Calculated properties

- monoclinic Fe₆CdAg₄Cs₂F₂₆ (C2/m): r2SCAN crystal density 4.56 g/cc, energy above the lowest-energy combination of other phases 11 meV/atom, cohesive energy of the solid 4.04 eV per atom
- triclinic V₈AlScK₂Si₁₅O₄₆ (P1): r²SCAN+U+rVV10 crystal density 2.28 g/cc, energy above the lowest-energy combination of other phases 66 meV/atom